Calculations on orthorhombic C₄H₁₂Si (Pnma) (P = 4 GPa) with rVV10 yield a directional harmonic mean hole mass ⟨1/m_h*⟩⁻¹ of 1.472 mₑ.